First-principles data

| compound | space group | system | theory | remark | residual resistivity [μΩ cm] | residual resistivity per defect concentration [μΩ cm per % of sites] |
|---|---|---|---|---|---|---|
| Al2Sc | Fd-3m | randomly placed Al vacancies, 5.9 per 100 lattice sites, or 9% of the Al sites, atoms at rest, averaged over directions | LDA + Kubo-Greenwood on PBEsol geometries | - | 81.6 | 14 |
| RuAl (ruthenium aluminide) | Pm3̄m | random distribution of Ar on the Ru sublattice, 6% of Ru sites, equivalent to 2.8 per 100 total lattice sites, no thermal vibrations, isotropic average | r2SCAN + Kubo-Greenwood on PBEsol geometries | - | 45.6 | 16 |
| NiAl (nickel monoaluminide) | Pm3̄m | random distribution of Ir on the Ni sublattice, 6% of Ni sites, equivalent to 2.8 per 100 total lattice sites, no thermal vibrations, isotropic average | PBEsol + Kubo-Greenwood | - | 10.7 | 3.8 |
| Cu (copper) | Fm3̄m | random distribution of Ar on the Cu sublattice, c = 2.9/100 per lattice site, no phonons, direction-averaged | PBEsol + Kubo-Greenwood | the lattice partly rebuilt itself on relaxing; a cell changed shape, which a film might not allow | 14.5 | 5.0 |